DFT results

Rh atom dissolved interstitially in amorphous Ta₃N₅, +2 charge state, Fermi level at the middle of the gap, averaged over supercells using the most stable site in each | HSE06 on r2SCAN geometries (remark: not checked against measurements; a learned potential made the glass) | E_sol (ref. free Rh atom): -5.24 eV
a-In-Zn-O (cation ratio In:Zn = 1:2), 11 non-hydroxyl O atoms (those within 4 Å of the defect) at interstitial H (charge +1; as a hydroxyl; nearest metals Zn at 2.2 Å, In at 2.5 Å, In at 2.7 Å, Zn at 2.8 Å and Zn at 2.9 Å) | r²SCAN (remark: not checked against measurements; a learned potential made the glass; without the cell's charged background, about 0.2 eV higher per unit of positive charge) | site-averaged initial-state O 1s CLBE shift relative to the same sites without the defect: 0.01 eV
wurtzite BeO, substitutional Li on the Be site, spin state with total moment 2 μB for defect charge +1 and 1 μB for defect charge 0 | HISS (remark: such values missed their lab check) | vertical emission energy for recombination of a conduction band electron with the defect in charge state +1: 8.67 eV | vertical optical ionization energy, hole to the valence band, initial charge state +1: 2.17 eV
o-ZrO₂ (Pca2₁, polar) with 1.56% of O sites vacant and uncompensated, (111) film strained -2% biaxially, Zr₃₂O₆₃ model cell, uniform switching in which each polar layer turns spacer and each spacer turns polar | r2SCAN+rVV10 | volume per cation at the transition state: 33.47 Å3 | theoretical energy band gap (at the transition state): 1.40 eV
tetragonal Hf₀.₅Zr₀.₅O₂ (P42/nmc) with cation sites 3.12% occupied by Sr and O sites 1.56% vacant for compensation and 1.56% vacant uncompensated, 0 GPa, Zr₁₆Hf₁₅SrO₆₂ quasirandom supercell, single configuration | r²SCAN (remark: not checked against measurements; the tetragonal cell is distorted, and is tetragonal only on average) | mean optical dielectric constant: 5.06
a-In-Ga-O (cation ratio In:Ga = 2:1), O atom (bonded to 2 In and 1 Ga; 3.01 Å from the defect) at interstitial H (charge -1; as H on metal; nearest metals In at 1.9 Å, In at 1.9 Å, Ga at 2.6 Å, In at 3.2 Å and Ga at 3.3 Å) | r²SCAN (remark: not checked against measurements; a learned potential made the glass; usually not the lowest form at this charge; includes a lasting rearrangement of the glass; without the cell's charged background, about 0.2 eV higher per unit of positive charge; with the core hole its sign may differ) | initial-state contribution to the O 1s binding energy shift from the average over O atoms in the defect-free film: -0.40 eV | initial-state oxygen 1s core-electron binding energy minus that of the same atom without the defect: -0.14 eV
α-Al₂O₃, complex formed by substitutional Hf on the Al site and substitutional Hf on the Al site, ground-state configuration in each charge state | DD-r2SCAN (remark: the supercell may bias an open shell's anisotropy; not checked against measurements) | ∂E^f/∂ε_biax, (001) plane, tensile ε > 0, q = +1, E_F = VBM: -604 meV/% | dE_f/dε (uniaxial stress ∥ [100], tensile ε > 0, q = +1, E_F = E_VBM): -213 meV/%
Ta₃N₅ in the amorphous state, reaction Ta-N + CH3OH → Ta-OCH3 + H-N of one molecule with one Ta-N bond, one 2.11 Å bond, chosen for its low-lying saddle point, between the attacked Ta (bonded to 6 N) and the leaving N (bonded to 4 Ta, at 95°, 119° and 148° to the bond) | r2SCAN+rVV10 (remark: a learned potential made the glass; other bonds change too; the attacked bond doesn't fully break) | zero-point energy (ZPE) contribution to the transition state energy, referenced to the isolated molecule and the empty glass: 0.00 eV | change in zero-point energy on reaction (from the free molecule and the empty glass): 0.14 eV
initially bare β-Si3N4(10-10), then modified (2 N replaced by 3 O: 0.8 per nm²), recoil ejection of Si from the surface, kick along the outward normal to the Si atom, which has 3 Si-N and 1 Si-O bonds to the surface and lies 2.20 Å below the highest atom, 1.32 nm² cell at 0 K | r²SCAN | mean Si–N anchoring bond length, pre-kick: 1.73 Å | Si–O distance (bond to the surface, before recoil): 1.63 Å | Bader charge on the kicked Si atom before the kick: 3.11 e | average QTAIM charge of the N atoms directly bonded to it before the impulse: -2.30 e | average QTAIM charge of the O atoms directly bonded to it before the impulse: -1.62 e
O/Mo(110) (2×1), 0.5 ML in threefold hollow sites, band of the bend of NH bonded to two Mo and N (the lower in wavenumber of 2 such; one mode per cell) at the reacting site after the step N2H4 → NHNH2* + H* (N2H4 dissociates at a bond to H), computational cell 1.1 nm² in area | GGA-PBEsol (remark: such values missed their lab check in r2SCAN+rVV10; the product may have lower forms) | harmonic normal-mode frequency: 726 cm⁻¹
ScAl (No. 221), V_Sc–Ar complex, Ar with 8 Al and 6 Sc neighbors, including vacancy formation, chemical potentials from gaseous Ar and pure Sc | RPBE on rescaled r2SCAN geometries (remark: not checked against measurements) | heat of solution without zero-point correction: 4.99 eV | energy of dissolution (r2SCAN ZPVE included): 5.01 eV
one Zr atom on free-standing monolayer 1H-MoTe2 with one Mo vacancy, at the transition state for passing through | r2SCAN+rVV10 | distance from the sheet's mid-plane: 2.37 Å | Bader effective charge of Zr, positive for electron loss: 1.31 e | Hirshfeld spin moment of Zr: 1.00 μB | net spin moment: 2 μB | r_min(Zr–Te): 2.69 Å | deformation energy of the sheet: 1.63 eV
As₂Se₃ in the amorphous state, one CH4 molecule, at the limiting aperture of a single model cell, centered 2.2 Å from the closest atom of the undeformed glass, with a nearest contact of 2.57 Å from diffusant H to network As | rev-vdW-DF2 on r2SCAN+rVV10 geometries (remark: not checked against measurements; a learned potential made the glass; one of the path's saddles is unconfirmed, so the barrier may be too low; a lower path may be missing) | percolation barrier for permeation through the glass, measured from the free gas: 1.03 eV | diffusion barrier (highest point on the lowest-barrier path through the glass, relative to the lowest-energy site): 1.13 eV
zinc-blende GaSb (F-43m), Sb on Ga's site, net spin 1 μB at charge +1 and 0 μB at charge 0 | DD-r2SCAN | E(+/0) - E_VBM: 0.63 eV | E_CBM - E(+/0): 0.08 eV
NiF2(110), reaction Ni* + 2 F* + Si(CH3)3(OCH3)(g) → Ni vacancy + NiF(OCH3)(g) + SiF(CH3)3(g) at a top Ni atom (originally bonded to 5 F), 1.20 nm² cell | rev-vdW-DF2//r2SCAN+rVV10 (remark: r2SCAN+rVV10 missed its lab check on which materials etch) | ΔE_overall per atom removed: 3.41 eV
surface-fluorinated monoclinic HfO₂(-111) (F coverage: 18.3 atoms/nm²), etch step *HfF4 + HF(g) → *HfF4-F + H (on 1 O) (HF splitting its H-F bond), site with one Hf atom initially bonded to three O (1.96, 1.98, 2.22 Å) and four F (2.01, 2.05, 2.14, 2.34 Å), 1.31 nm² surface cell | RPBE//r2SCAN+rVV10 (remark: not checked against measurements; the surface is metastable, as it has a lower form) | pre-reaction adsorption energy, negative for a bound state: -0.08 eV | reaction energy ΔE_r from the isolated reactants to the product: 1.43 eV